loss of one H atom from adsorbed Ir(CH₂CHCH₂)₃ to the Al/Ir-terminated IrAl(110) surface, leaving Ir(CH₂CHCH₂)₂(CH₂CHCH)* and H*
functional: r2SCAN+rVV10//rev-vdW-DF2
remark: the same calculation in rev-vdW-DF2 missed its lab check; the barrier may be too low, as DFT didn't follow the whole path
transition-state energy relative to the adsorbed reactant: 0.32 eV
transition-state energy relative to the gas-phase reactant: -0.65 eV

silicon vacancy close to the Si(001)/Si₃N₄ interface, 3.8 Å into the Si from interface 2, at a site bonded to 4 Si
functional: HISS
remark: one site in one model; one charge is only metastable; includes a wider rearrangement of the stack; the same calculation in HSE06 missed its lab check
defect level (-1/-2) above EV of silicon: 1.62 eV